Calculations on a surface Ru atom (bonded to 9 Ru, and to O of the adsorbate; level with the adsorbate-free surface's top heavy atom; one of 2 alike) beside intact adsorbed HCHO on bare Ru(0001) (coverage 0.99 per nm²) with RPBE ΔSCF on r2SCAN+rVV10 geometries yield an E_B(Ru 3d5/2) (E_F = 0, calibrated to one experimental line) of 279.80 eV and a ΔBE(Ru 3d5/2) vs. the substrate peak of -0.19 eV. Calculations on a surface Ru atom (bonded to 6 Al and 4 Ru, and to C and O of the adsorbate; 0.1 Å above the adsorbate-free surface's top heavy atom) beside intact adsorbed CF3COOH on clean RuAl(110) surface (adsorbed at an areal density of 1.00/nm²) with PBEsol ΔSCF on r2SCAN+rVV10 geometries (remark: its lab check passed, but had no case like this; its calibration, in a metal, may not carry over) yield an E_B(Ru 3d5/2) (E_F = 0, calibrated to one experimental line) of 279.18 eV.